Computed values

crystal & symmetry & case & functional & remark & result \\
\hline
SiO2/Si(001) stack (structure 4) & - & Si atom (bonded to 1 F at 1.57 Å and 3 O at 1.61 to 1.62 Å; bonded to the added F; 3.4 Å into the amorphous SiO2 from the interface) at a Si dangling bond (backed by three O) with added F (charge 0; 2.6 Å into the amorphous SiO2 from the interface) in a stack & r2SCAN ΔSCF on HSE06 geometries & atoms' shifts narrowly missed their lab check; one small model of the interface; the frozen core made Si's shifts 12% too large in test molecules; includes this model's interface dipole & binding-energy shift of the Si 2p photoemission line from its mean position in the defect-free Si interior 4.24 eV \\
4H-SiC & P63mc & S on C's site next to interstitial H, 4H polytype, charge +1, on the C site with 4 Si at 1.89 Å, atom: Si with 1 H at 1.50 Å, 3 C at 1.86 Å and 1 S at 2.34 Å, 1.5 Å from the defect & r2SCAN ΔSCF & such values missed their lab check; the frozen core may make Si's shifts 10 to 20% too large & Si 2p BE shift referenced to the same crystallographic site in the pristine host 0.12 eV; Si 2p core-level shift with respect to the site-averaged pristine bulk value 0.14 eV; initial-state term of ΔEB(Si 2p) (defective minus perfect crystal, same site) 0.19 eV; screening contribution to the Si 2p binding-energy shift with respect to the corresponding site in the pristine crystal -0.07 eV \\
SiO2 on Si0.75Ge0.25(110) strained to Si & - & Si atom (bonded to 4 O at 1.59 to 1.63 Å; bonded to the added O; 4.3 Å into the amorphous SiO2 from the interface) at a Si dangling bond (backed by three O) with added OH (charge 0; 4.5 Å into the amorphous SiO2 from the interface) in a stack & HSE06 ΔSCF & atoms' shifts narrowly missed their lab check; one small model of the interface; the frozen core made Si's shifts 12% too large in test molecules; includes this model's interface dipole & Si 2p core-level shift relative to the mean binding energy inside defect-free Si0.75Ge0.25 3.37 eV \\
nitrided 4H-SiC/SiO2 stack with (0001) and (000-1) interfaces & - & Si atom (bonded to 1 H at 1.48 Å and 3 C at 1.88 Å; bonded to the added H; 0.8 Å into the 4H-SiC from the interface at the Si face (0001) of 4H-SiC) at an O vacancy with added 2 H (charge +2; 1.3 Å into the amorphous SiO2 from the interface at the Si face (0001) of 4H-SiC) in a stack & PBEsol ΔSCF on HSE06 geometries & atoms' shifts narrowly missed their lab check; one small model of the interface; the frozen core made Si's shifts 12% too large in test molecules & Si 2p chemical shift relative to the same atom in the absence of the defect 0.32 eV; initial-state Si 2p binding energy shift relative to the same atom in the defect-free structure 0.42 eV; Si 2p chemical shift due to final-state effects, relative to the same atom in the defect-free system -0.10 eV \\
Si0.5Ge0.5 grown pseudomorphically on Si(001) & - & Si atom (bonded to 2 Si at 2.35 to 2.61 Å and 2 Ge at 2.40 to 2.48 Å; 2.0 Å from the defect's centre; 4.6 Å into the Si0.5Ge0.5 from the interface) at a Si vacancy (charge -2; 3.5 Å into the Si0.5Ge0.5 from the interface) in a stack & PBEsol ΔSCF on HSE06 geometries & atoms' shifts narrowly missed their lab check; one small model of the interface; the frozen core made Si's shifts 12% too large in test molecules & Si 2p chemical shift relative to the same atom in the absence of the defect -0.58 eV; initial-state Si 2p binding energy shift relative to the same atom in the defect-free structure -0.37 eV; Si 2p chemical shift due to final-state effects, relative to the same atom in the defect-free system -0.21 eV \\
monoclinic zirconium oxide & - & Si_Zr-Si_Zr, charge 0, atom: Si with 6 O at 1.76 to 1.88 Å, part of the defect & r2SCAN ΔSCF & such values missed their lab check; the frozen core may make Si's shifts 10 to 20% too large & ΔEB(Si 2p) relative to Si_Zr (q = 0) 0.19 eV; initial-state component of the Si 2p XPS chemical shift, referenced to silicon substituting for zirconium in the 0 charge state 0.43 eV; core-hole screening contribution to the Si 2p binding-energy shift with respect to substitutional Si_Zr with charge 0 -0.24 eV \\
SiO2 on Si3N4 & - & Si atom (bonded to 3 N at 1.82 to 1.93 Å; 5.5 Å from the defect's centre; 2.1 Å into the amorphous Si3N4 from the interface) at a Si dangling bond (backed by three N) with Al in place of the Si (charge -3; spin moment 1 μB; 2.1 Å into the amorphous Si3N4 from the interface) in a stack & PBEsol ΔSCF on HSE06 geometries & atoms' shifts narrowly missed their lab check; one small model of the interface; the mean of any spin-split line; the frozen core made Si's shifts 12% too large in test molecules & Si 2p chemical shift relative to the same atom in the absence of the defect -3.67 eV \\
SiO2 on Si0.5Ge0.5(001) strained to Si & - & Si atom (bonded to 3 O at 1.62 to 1.65 Å and 1 Si at 2.58 Å; 1.3 Å from the defect's centre; 1.2 Å into the amorphous SiO2 from the interface) at an O vacancy (charge 0; 0.7 Å into the amorphous SiO2 from the interface) in a stack & r2SCAN ΔSCF on HSE06 geometries & atoms' shifts narrowly missed their lab check; one small model of the interface; the alloy is an ordered stand-in; the frozen core made Si's shifts 12% too large in test molecules & Si 2p chemical shift relative to the same atom in the absence of the defect -1.02 eV \\